formula  theory  remark  result
film of TiC(100) (Fm$\bar{3}$m) on AgI(110) (F$\bar{4}$3m), lattice match 2  r2SCAN+rVV10  this method failed a lab check: work of separation  work of separation W$_{sep}$ 0.517 J/m^2
I41/amd Sn(101) on I4/mmm SrGa4(101)  r2SCAN+rVV10  -  work of separation W$_{sep}$ 1.18 J/m^2; shortest film–substrate distance 2.78 angstrom; Φ(Sn) − Φ(SrGa$_4$) 2.02 eV
film of LuPd(100) (Pm$\bar{3}$m) on FeS$_2$(100) (Pa$\bar{3}$)  r2SCAN+rVV10  this method failed a lab check: work of separation  work of separation W$_{sep}$ 2.78 J/m^2
Fm-3m TiN(100) on Ibam SiS2(110)  r2SCAN+rVV10  this method failed a lab check: work of separation  work of separation W$_{sep}$ 0.345 J/m^2
Pm-3m NiAl(110) on R-3m KTbS2(10-14)  r2SCAN+rVV10  this method failed a lab check: work of separation  work of separation W$_{sep}$ 0.922 J/m^2
film of Ca(110) (Fm$\bar{3}$m) on AlP(110) (F$\bar{4}$3m)  r2SCAN+rVV10  this method failed a lab check: work of separation  work of separation W$_{sep}$ 2.01 J/m^2
film of ZrSiO$_4$(100) (I4$_1$/amd) on InGaSb$_2$(001) (P$\bar{4}$m2) [zincblende (100)]  r2SCAN+rVV10  -  work of separation W$_{sep}$ 0.738 J/m^2; shortest film–substrate distance 2.10 angstrom; dipole potential step across the interface -0.780 eV
film of CuBr(110) (F$\bar{4}$3m) on InP(110) (F$\bar{4}$3m)  r2SCAN+rVV10  -  work of separation W$_{sep}$ 1.00 J/m^2; shortest film–substrate distance 2.18 angstrom; dipole potential step across the interface 0.105 eV
TiAl(101) on N-ended Ti3AlN(001) (antiperovskite structure)  r2SCAN+rVV10  -  work of separation W$_{sep}$ 3.04 J/m^2; work of adhesion (lesser of the work of separation and twice the metal surface energy) 3.04 J/m^2; θ$_c$ 60.9 °; interlayer distance at the interface 2.04 angstrom
film of RbF(100) (Fm$\bar{3}$m) on BaSrTi$_2$O$_6$(110) (I4mm) [perovskite (100)]  r2SCAN+rVV10  -  work of separation W$_{sep}$ 1.71 J/m^2; shortest film–substrate distance 2.07 angstrom; dipole potential step across the interface -2.65 eV
film of TiN(100) (Fm$\bar{3}$m) on Rb$_2$P$_3$(011) (Fmmm), lattice match 2  r2SCAN+rVV10  this method failed a lab check: work of separation  work of separation W$_{sep}$ 0.508 J/m^2
P3121 Te(10-10) on P-3m1 TiS2(0001)  r2SCAN+rVV10  -  work of separation W$_{sep}$ 0.306 J/m^2; shortest film–substrate distance 3.19 angstrom; dipole potential step across the interface -1.09 eV
film of Pb(111) (Fm$\bar{3}$m) on Cu$_3$AsS$_4$(010) (Pmn2$_1$)  r2SCAN+rVV10  this method failed a lab check: work of separation  work of separation W$_{sep}$ 0.704 J/m^2
P4mm PbTiO3(100) on P21/m In6S7(101)  r2SCAN+rVV10  -  work of separation W$_{sep}$ 0.583 J/m^2; shortest film–substrate distance 2.15 angstrom; dipole potential step across the interface -0.686 eV
film of Ba$_4$As$_2$O(110) (I4/mmm) on CdSe(10$\bar{1}$0) (P6$_3$mc), lattice match 2  r2SCAN+rVV10  -  work of separation W$_{sep}$ 0.687 J/m^2; shortest film–substrate distance 2.61 angstrom; dipole potential step across the interface -2.33 eV
film of Ta$_3$AlC$_2$(0001) (P6$_3$/mmc) on PtSe$_2$(0001) (P$\bar{3}$m1)  r2SCAN+rVV10  -  work of separation W$_{sep}$ 2.17 J/m^2; shortest film–substrate distance 2.52 angstrom; Φ(Ta$_3$AlC$_2$) − Φ(PtSe$_2$) -0.0682 eV
film of Nb$_3$Sn(100) (Pm$\bar{3}$n) on Ta$_2$GaC(0001) (P6$_3$/mmc)  r2SCAN+rVV10  -  work of separation W$_{sep}$ 4.39 J/m^2; shortest film–substrate distance 2.86 angstrom; Φ(Nb$_3$Sn) − Φ(Ta$_2$GaC) -0.911 eV
film of BaBr$_2$(001) (Pnma) on Nb$_2$O$_5$(100) (C2/c), lattice match 2  r2SCAN+rVV10  -  work of separation W$_{sep}$ 0.560 J/m^2; shortest film–substrate distance 2.77 angstrom; dipole potential step across the interface -0.370 eV
film of MgB$_4$(001) (Pnma) on MoSe$_2$(0001) (P6$_3$/mmc), lattice match 2  r2SCAN+rVV10  -  work of separation W$_{sep}$ 0.545 J/m^2; shortest film–substrate distance 2.78 angstrom; dipole potential step across the interface -0.807 eV
film of AlSb(110) (F$\bar{4}$3m) on YF$_3$(010) (Pnma)  r2SCAN+rVV10  -  work of separation W$_{sep}$ 0.609 J/m^2; shortest film–substrate distance 1.76 angstrom; dipole potential step across the interface 1.33 eV
film of Mo$_5$Ge$_3$(101) (I4/mcm) on Sr$_3$SiO$_5$(110) (P4/ncc)  r2SCAN+rVV10  this method failed a lab check: work of separation  work of separation W$_{sep}$ 1.36 J/m^2
film of Na(100) (Im$\bar{3}$m) on Y$_5$Ge$_3$(10$\bar{1}$0) (P6$_3$/mcm)  r2SCAN+rVV10  -  work of separation W$_{sep}$ 0.937 J/m^2; shortest film–substrate distance 2.97 angstrom; Φ(Na) − Φ(Y$_5$Ge$_3$) -0.342 eV
film of Ge(100) (Fd$\bar{3}$m) on CuAlO$_2$(10$\bar{1}$0) (P6$_3$/mmc)  r2SCAN+rVV10  -  work of separation W$_{sep}$ 0.686 J/m^2; shortest film–substrate distance 2.01 angstrom; dipole potential step across the interface 0.311 eV
film of Ti$_3$Ge(110) (I$\bar{4}$) on Cu(110) (Fm$\bar{3}$m)  r2SCAN+rVV10  -  work of separation W$_{sep}$ 3.15 J/m^2; shortest film–substrate distance 2.44 angstrom; Φ(Ti$_3$Ge) − Φ(Cu) -0.850 eV